Simulation summary

InGeTe3 (R-3) | r²SCAN | electron mass in the lightest direction 0.10 mₑ | electron mass in the heaviest direction 0.26 mₑ | density-of-states mass of the electrons 0.13 mₑ | electrons' distance to the next band at their edge 0.55 eV | electrons' least distance to the next band, among the states near their edge 0.46 eV | hole mass in the lightest direction 0.48 mₑ
RbInO2 (R-3m) | a calculation of effective masses (r²SCAN on HSE06's structure, without spin-orbit coupling) | electron mass in the lightest direction 0.29 mₑ | electron mass in the heaviest direction 0.37 mₑ | density-of-states mass of the electrons 0.31 mₑ | electrons' distance to the next band at their edge 2.96 eV | electrons' least distance to the next band, among the states near their edge 2.83 eV | mean hole mass 2.46 mₑ
Mg2ZnTeO6 (P1) | a calculation of effective masses (r²SCAN on PBE0's structure, without spin-orbit coupling) | electron mass in the lightest direction 0.37 mₑ | electron mass in the heaviest direction 0.39 mₑ | density-of-states mass of the electrons 0.37 mₑ | electrons' distance to the next band at their edge 2.11 eV | electrons' least distance to the next band, among the states near their edge 2.00 eV | distance from the electrons' edge to the other spin's 0.00 eV
YMgSnH (P-6m2) | r²SCAN | electron mass in the lightest direction 0.27 mₑ | electron mass in the heaviest direction 0.36 mₑ | density-of-states mass of the electrons 0.28 mₑ | electrons' distance to the next band at their edge 1.76 eV | electrons' least distance to the next band, among the states near their edge 1.33 eV | hole mass in the lightest direction 0.77 mₑ
Li2Ba3CuAs3 (P3m1) | r²SCAN | electron mass in the lightest direction 0.31 mₑ | electron mass in the heaviest direction 0.45 mₑ | density-of-states mass of the electrons 0.28 mₑ | electrons' distance to the next band at their edge 0.35 eV | electrons' least distance to the next band, among the states near their edge 0.31 eV | hole mass in the lightest direction 0.29 mₑ
BaHgO2 (R-3m) | r²SCAN | electron mass in the lightest direction 0.44 mₑ | electron mass in the heaviest direction 0.87 mₑ | density-of-states mass of the electrons 0.67 mₑ | electrons' distance to the next band at their edge 3.98 eV | electrons' least distance to the next band, among the states near their edge 3.57 eV | hole mass in the lightest direction 1.07 mₑ
KCuZrS3 (Cmcm) | GGA-PBE | electron mass in the lightest direction 0.317 mₑ | electron mass in the heaviest direction 7.805 mₑ | density-of-states mass of the electrons 2.242 mₑ | electrons' distance to the next band at their edge 0.12 eV | hole mass in the lightest direction 0.296 mₑ | hole mass in the heaviest direction 23.59 mₑ
AgMgScI6 (R3) | r²SCAN+rVV10 | electron mass in the lightest direction 1.47 mₑ | density-of-states mass of the electrons 8.39 mₑ | electrons' distance to the next band at their edge 0.24 eV | electrons' least distance to the next band, among the states near their edge 0.07 eV | hole mass in the lightest direction 2.56 mₑ | hole mass in the heaviest direction 4.73 mₑ
K2InAlS4 (I-4) | r²SCAN | electron mass in the lightest direction 0.42 mₑ | electron mass in the heaviest direction 0.45 mₑ | density-of-states mass of the electrons 0.41 mₑ | electrons' distance to the next band at their edge 1.57 eV | electrons' least distance to the next band, among the states near their edge 1.49 eV | distance from the electrons' edge to the other spin's 0.00 eV
CuGa2Ge2P5 (C2) | r²SCAN | electron mass in the lightest direction 0.28 mₑ | electron mass in the heaviest direction 0.40 mₑ | density-of-states mass of the electrons 1.13 mₑ | electrons' distance to the next band at their edge 0.33 eV | electrons' least distance to the next band, among the states near their edge 0.14 eV | distance from the electrons' edge to the other spin's 0.00 eV
NaSiP (R3m) | GGA-PBE | electron mass in the lightest direction 0.25 mₑ | electron mass in the heaviest direction 0.51 mₑ | density-of-states mass of the electrons 1.03 mₑ | electrons' distance to the next band at their edge 1.53 eV | electrons' least distance to the next band, among the states near their edge 1.30 eV | hole mass in the lightest direction 0.20 mₑ
K5Au2AsO4 (P-42m) | r²SCAN+rVV10 | electron mass in the lightest direction 0.41 mₑ | electron mass in the heaviest direction 0.58 mₑ | density-of-states mass of the electrons 0.51 mₑ | electrons' distance to the next band at their edge 1.68 eV | electrons' least distance to the next band, among the states near their edge 1.53 eV | distance from the electrons' edge to the other spin's 0.00 eV
thallium antimony disulfide (TlSbS2) (R3) | r²SCAN | electron mass in the lightest direction 0.62 mₑ | electron mass in the heaviest direction 0.71 mₑ | density-of-states mass of the electrons 0.89 mₑ | electrons' distance to the next band at their edge 0.16 eV | electrons' least distance to the next band, among the states near their edge 0.01 eV | hole mass in the lightest direction 0.81 mₑ
InBr (I41/amd) | a calculation of effective masses (r²SCAN on HSE06+D3's structure, without spin-orbit coupling) | electron mass in the lightest direction 0.25 mₑ | electron mass in the heaviest direction 0.35 mₑ | density-of-states mass of the electrons 0.69 mₑ | electrons' distance to the next band at their edge 1.34 eV | electrons' least distance to the next band, among the states near their edge 1.07 eV | mean hole mass 0.37 mₑ
ReAlSi (Imm2) | r²SCAN | electron mass in the lightest direction 0.40 mₑ | electron mass in the heaviest direction 0.76 mₑ | density-of-states mass of the electrons 1.06 mₑ | electrons' distance to the next band at their edge 1.79 eV | electrons' least distance to the next band, among the states near their edge 0.66 eV | hole mass in the lightest direction 0.19 mₑ
YHf2TaO8 (P2/c) | r²SCAN | electron mass in the lightest direction 1.45 mₑ | electron mass in the heaviest direction 3.64 mₑ | density-of-states mass of the electrons 2.18 mₑ | electrons' distance to the next band at their edge 0.23 eV | electrons' least distance to the next band, among the states near their edge 0.07 eV | distance from the electrons' edge to the other spin's 0.00 eV
Tl2CaO2 (P-3m1) | r²SCAN | electron mass in the lightest direction 0.58 mₑ | electron mass in the heaviest direction 4.73 mₑ | density-of-states mass of the electrons 2.80 mₑ | electrons' distance to the next band at their edge 0.58 eV | electrons' least distance to the next band, among the states near their edge 0.40 eV | hole mass in the lightest direction 0.94 mₑ
ZrGeTe3Se (P2_1/m) | r²SCAN | electron mass in the lightest direction 0.17 mₑ | electron mass in the heaviest direction 1.57 mₑ | density-of-states mass of the electrons 0.35 mₑ | electrons' distance to the next band at their edge 0.63 eV | electrons' least distance to the next band, among the states near their edge 0.52 eV | distance from the electrons' edge to the other spin's 0.00 eV
KHf2N3 (I4/mmm) | GGA-PBE | electron mass in the lightest direction 0.214 mₑ | electron mass in the heaviest direction 10.642 mₑ | density-of-states mass of the electrons 0.693 mₑ | electrons' distance to the next band at their edge 1.55 eV | hole mass in the lightest direction 0.46 mₑ | hole mass in the heaviest direction 1.394 mₑ
indium(II) sulfide (InS) (C2/m) | r²SCAN+rVV10 | electron mass in the lightest direction 0.20 mₑ | electron mass in the heaviest direction 0.49 mₑ | density-of-states mass of the electrons 0.55 mₑ | electrons' distance to the next band at their edge 2.05 eV | electrons' least distance to the next band, among the states near their edge 1.86 eV | hole mass in the lightest direction 0.27 mₑ [expt.: InS (orthorhombic, Pnnm): electron mass 0.4 m_e]
Ba3SnSe3S (R3m) | r²SCAN | electron mass in the lightest direction 0.22 mₑ | electron mass in the heaviest direction 0.37 mₑ | density-of-states mass of the electrons 0.29 mₑ | electrons' distance to the next band at their edge 0.42 eV | electrons' least distance to the next band, among the states near their edge 0.36 eV | hole mass in the lightest direction 0.30 mₑ
BiCdAsBr2 (P3m1) | r²SCAN | electron mass in the lightest direction 0.10 mₑ | electron mass in the heaviest direction 0.14 mₑ | density-of-states mass of the electrons 0.11 mₑ | electrons' distance to the next band at their edge 1.46 eV | electrons' least distance to the next band, among the states near their edge 1.34 eV | hole mass in the lightest direction 0.67 mₑ
Mg2NiH4 (I-42m) | r²SCAN+rVV10 | electron mass in the lightest direction 0.40 mₑ | electron mass in the heaviest direction 0.71 mₑ | density-of-states mass of the electrons 0.95 mₑ | electrons' distance to the next band at their edge 0.82 eV | electrons' least distance to the next band, among the states near their edge 0.79 eV | distance from the electrons' edge to the other spin's 0.00 eV
BiCuHgS3 (Pc) | r²SCAN+rVV10 | electron mass in the lightest direction 0.12 mₑ | electron mass in the heaviest direction 1.13 mₑ | density-of-states mass of the electrons 0.24 mₑ | electrons' distance to the next band at their edge 0.97 eV | electrons' least distance to the next band, among the states near their edge 0.88 eV | hole mass in the lightest direction 1.12 mₑ